Simulation summary

* orthorhombic Rb₂P₃(111) grown on cubic Si(111): r2SCAN+rVV10 minimum distance across the interface d_min 2.32 Å